With DFT (r2SCAN), we obtain for H_i close to the Ge(001)–GeO2 boundary (3.7 Å into the amorphous GeO2 from interface 1, bonded to 1 O at charge +1, bonded to 1 O at charge -1, Fermi level at the VBM of Ge, against H2 molecules) (remark: one site in one model; the H stays a proton, with its electrons on the stack's own atoms; not checked against measurements) a formation energy (charge 0) of 0.68 eV and a formation energy (charge -1) of 1.18 eV.
Calculations on an O atom (bonded to 2 In and 1 Ga; to 2 In, 1 Ga and 1 Zn without the defect; 3.51 Å from the defect) at interstitial H (charge +1; as a hydroxyl; nearest metals Ga at 2.6 Å, Zn at 2.7 Å, In at 2.7 Å, In at 3.0 Å and In at 3.0 Å) in amorphous InGaZnO4 cooled from the melt at 270 K/ps with DFT (r2SCAN) (remark: such values missed their lab check; a learned potential made the glass; includes a lasting rearrangement of the glass) yield a quadrupole coupling C_Q of ¹⁷O of 4.15 MHz and a field-gradient asymmetry η of 0.23.
With ωB97M(2)//PBE0-D3(BJ), we obtain for the gas-phase reaction GeH3(SiMe3) → GeH3 + SiMe3 a bond dissociation enthalpy at 298 K of 319.7 kJ/mol.
With hybrid DFT (HSE06), we obtain for a Cr interstitial defect in Ge (germanium) (remark: a lower state may be missing; a further charge may be stable; this method missed its lab check) a highest stable charge of 1 e and a lowest stable charge of 0.00 e.